Computed values

crystal & space group & functional & formation enthalpy [eV/atom] \\
\hline
YAgTe2 & P3m1 & r²SCAN+rVV10 & -1.05 \\